Computed values

r2SCAN+rVV10 gives a free-standing (001) slab of tetragonal (P42/nmc) Hf₀.₅Zr₀.₅O₂ with 6 cation layers (indexed on a 3.6 × 3.6 × 5.2 Å cell, Hf and Zr in alternate planes, at -3% biaxial strain, bare) (remark: not checked against measurements; the k-mesh can miss a band edge) an ionisation energy (mean of both faces) of 8.00 eV, an electron affinity (mean of both faces) of 3.64 eV and a theoretical band gap (counting any surface states) of 4.4 eV. r2SCAN+rVV10 predicts that a free-standing (111) slab of monoclinic (P21/c) ZrO₂ with 5 cation layers (with 1 HCl taken up on each face per 49 Å² cell) (remark: the same calculation in HSE06 missed its lab check; sensitive to the arrangement of H; the k-mesh can miss a band edge) has an ionisation energy (from the bulk band edge, mean of both faces) of 8.07 eV. r2SCAN+rVV10 predicts that a vacuum-separated HfO₂ (101) slab containing 8 cation planes and constructed from the non-centrosymmetric orthorhombic structure (space group Pca2_1) (polar axis c, with 1 × (O replaced by NH) on each face per 36 Å² cell) (remark: the same calculation in HSE06 missed its lab check; it may have no barrier to the lower form; sensitive to the arrangement of H; only metastable; the k-mesh can miss a band edge) has an ionisation energy (from the bulk band edge, polarization's positive face) of 5.34 eV and an ionisation energy (from the bulk band edge, polarization's negative face) of 7.20 eV. one-shot HSE06 on r2SCAN+rVV10 orbitals and geometries predicts that a free-standing brookite TiO₂(100) slab with 6 cation layers (indexed on a 9.2 × 5.4 × 5.1 Å cell, with 1 × (O replaced by 2 Cl) on each face per 28 Å² cell) (remark: not checked against measurements; the k-mesh can miss a band edge) has an ionisation energy (mean of both faces) of 8.59 eV.